Simulation summary

Within r²SCAN+U, K2MnCl2F2 in I4/mmm is found to have a Vzz at the K nucleus of 1.03 ×10²¹ V/m², an EFG asymmetry parameter η at the K site of 0.00, an abs(CQ) for K of 1.50 MHz, a maximum potassium nuclear quadrupole resonance (NQR) frequency of 0.749 MHz, a Vzz at the Mn nucleus of -0.187 ×10²¹ V/m² and an EFG asymmetry parameter η at the Mn site of 0.00. Within r²SCAN+rVV10, Sn2(BF4)F3 in Pnma is found to have a Vzz at the B nucleus of -0.072 ×10²¹ V/m², an EFG asymmetry parameter η at the B site of 0.38, an abs(CQ) for B of 0.071 MHz and a maximum boron nuclear quadrupole resonance (NQR) frequency of 0.036 MHz.